DFT results

TiIr5 intermetallic (Cmmm), point defect v_Ir^{0} (site 3 of 3), supercell of 36 atoms, under iridium-rich conditions
functional: MS-B86bl
remark: doubtful: it includes the strain energy of another functional's geometry
defect formation enthalpy ΔHf: 2.8 eV

barium copper nitride (BaCuN) (P42/mmc), point defect v_Cu^{0}, 24 atoms per supercell, pure elements as reference
functional: N12
defect formation enthalpy ΔHf: 0.9 eV

Al2Ga2AsSb3 (Cm), point defect Al_Ga^{0} (site 4 of 4), 48 atoms per supercell, pure elements as reference
functional: r²SCAN
defect formation enthalpy ΔHf: -0.1 eV

Ag5Al intermetallic (P4/mmm), point defect Al_Ag^{0} (site 3 of 3), supercell of 24 atoms, under silver-rich conditions
functional: SG4
defect formation enthalpy ΔHf: -0.1 eV

calcium lanthanum copper telluride (CaLaCuTe3) (Cmcm), point defect v_Ca^{0}, 36 atoms per supercell, pure elements as reference
functional: AM05
remark: doubtful: it includes the strain energy of another functional's geometry
defect formation enthalpy ΔHf: 4.3 eV

YNi4In intermetallic (F-43m), point defect v_In^{0}, 24 atoms per supercell, pure elements as reference
functional: optB86b-vdW
remark: doubtful: it includes the strain energy of another functional's geometry
defect formation enthalpy ΔHf: 1.6 eV

yttrium nickel copper arsenide (Y2Ni4CuAs3) (P-4m2), point defect Ni_As^{0} (5-fold site), 30 atoms per supercell, pure elements as reference
functional: LDA
remark: doubtful: it includes the strain energy of another functional's geometry
defect formation enthalpy ΔHf: 2.7 eV

CrFe4Rh intermetallic (F-43m), point defect Rh_Cr^{0}, 24 atoms per supercell, pure elements as reference
functional: r²SCAN
remark: doubtful
defect formation enthalpy ΔHf: -1.4 eV

cadmium tin oxide (Cd6SnO8) (Fm-3m), point defect H_i^{0}, 30 atoms per supercell, pure elements as reference
functional: MS2
remark: doubtful: it includes the strain energy of another functional's geometry
defect formation enthalpy ΔHf: 0.2 eV

FeAl5 intermetallic (I4/mcm), point defect v_Fe^{0}, supercell of 24 atoms, under aluminum-rich conditions
functional: r²SCAN+rVV10
defect formation enthalpy ΔHf: 1.1 eV

SrLaIr intermetallic (P3m1), point defect v_Ir^{0}, 27 atoms per supercell, pure elements as reference
functional: r²SCAN
defect formation enthalpy ΔHf: 0.9 eV

NbCs2Cl4I2 (I4/mmm), point defect v_I^{0}, 36 atoms per supercell, pure elements as reference
functional: r²SCAN+SOC
remark: doubtful: it includes the strain energy of another functional's geometry
defect formation enthalpy ΔHf: 2.2 eV

SrPdZnGa intermetallic (R3m), point defect v_Pd^{0}, 32 atoms per supercell, pure elements as reference
functional: GGA-PBEsol
defect formation enthalpy ΔHf: 1.7 eV

Ga3Al5P4As4 (R3m), neutral P vacancy (site 3 of 4), 48-atom cell, from the pure elements
functional: PET-OMat-S (machine-learned potential)
defect formation enthalpy ΔHf: 3.3 eV

silver gold gallium fluoride (Ag2AuGaF6) (C2/m), point defect v_F^{0} (2-fold site), 30 atoms per supercell, pure elements as reference
functional: HSE
remark: doubtful: it includes the strain energy of another functional's geometry
defect formation enthalpy ΔHf: 4.0 eV

SrBaGeO4 (P21/m), point defect v_O^{0} (site 3 of 3), 28 atoms per supercell, pure elements as reference
functional: SevenNet-l3i5 (machine-learned potential)
defect formation enthalpy ΔHf: 4.0 eV

Ta5W6Mo intermetallic (Immm), point defect v_W^{0} (next to 2 Mo and 6 Ta), 24 atoms per supercell, pure elements as reference
functional: PET-MAD-S 1.6 (machine-learned potential)
defect formation enthalpy ΔHf: 2.7 eV

rhodium boride (RhB) (P63/mmc), point defect v_Rh^{0}, supercell of 32 atoms, under boron-rich conditions
functional: LAK
remark: doubtful: it includes the strain energy of another functional's geometry
defect formation enthalpy ΔHf: 2.1 eV

Al2Ga3P2Sb3 (R3m), point defect Sb_Ga^{0} (next to 1 P and 3 Sb), 30 atoms per supercell, pure elements as reference
functional: r²SCAN
defect formation enthalpy ΔHf: 2.5 eV

zirconium nitride (Zr3N4) (R-3m), point defect v_N^{0} (4-fold site), supercell of 28 atoms, under nitrogen-rich conditions
functional: r²SCAN+rVV10
defect formation enthalpy ΔHf: 2.7 eV

Sn2Ge2STe3 (Pm), point defect S_Te^{0} (next to 2 Ge and 1 Sn), 32 atoms per supercell, pure elements as reference
functional: PET-MAD-S 1.6 (machine-learned potential)
remark: doubtful: it includes the strain energy of another functional's geometry
defect formation enthalpy ΔHf: -0.4 eV

Ge4SSe3 (Pc), point defect v_Ge^{0} (site 4 of 4), 32 atoms per supercell, pure elements as reference
functional: rVV10
defect formation enthalpy ΔHf: 1.5 eV

magnesium cadmium telluride (MgCd3Te4) (I-42m), point defect v_Te^{0}, 32 atoms per supercell, pure elements as reference
functional: AM05
remark: doubtful: it includes the strain energy of another functional's geometry
defect formation enthalpy ΔHf: 2.8 eV

Te3As4 (C2/m), neutral As interstitial, 42-atom cell, As-rich
functional: MS0
remark: doubtful: it includes the strain energy of another functional's geometry
defect formation enthalpy ΔHf: 1.3 eV

Ir2CuAl4 intermetallic (R-3m), point defect v_Cu^{0}, 49 atoms per supercell, pure elements as reference
functional: r²SCAN+SOC
remark: doubtful: it includes the strain energy of another functional's geometry
defect formation enthalpy ΔHf: 0.7 eV

BaIr2PdGa4 intermetallic (R-3m), point defect v_Ga^{0} (13-fold site), 32 atoms per supercell, pure elements as reference
functional: SG4
remark: doubtful: it includes the strain energy of another functional's geometry
defect formation enthalpy ΔHf: 2.4 eV

calcium rhodium nitride (Ca2RhN2) (I4/mmm), point defect H_i^{0}, 25 atoms per supercell, pure elements as reference
functional: r²SCAN
defect formation enthalpy ΔHf: -0.3 eV

palladium tin selenide (PdSnSe4), point defect v_Se^{0} (next to 2 Pd and 1 Sn) in a sheet, 36 atoms per supercell, pure elements as reference
functional: rev-vdW-DF2
remark: doubtful: it includes the strain energy of another functional's geometry
defect formation enthalpy ΔHf: 1.2 eV

Al3InAsSb3 (Pm), point defect As_Sb^{0} (next to 4 Al), 32 atoms per supercell, pure elements as reference
functional: optB88-vdW
remark: doubtful: it includes the strain energy of another functional's geometry
defect formation enthalpy ΔHf: -0.5 eV

Al5InN5As (P3m1), point defect v_Al^{0} (site 4 of 5), 36 atoms per supercell, pure elements as reference
functional: GGA-PBEsol
defect formation enthalpy ΔHf: 3.7 eV

Ag5Cu4 (P-3m1), neutral Cu vacancy (next to 3 Ag and 9 Cu), 36-atom cell, Cu-rich
functional: r²SCAN+D3(BJ)
defect formation enthalpy ΔHf: 1.0 eV

hafnium tungsten titanium carbide (Hf2WTiC4) (R3m), point defect v_C^{0} (next to 3 Hf and 3 Ti), 32 atoms per supercell, pure elements as reference
functional: r²SCAN+SOC
defect formation enthalpy ΔHf: 1.3 eV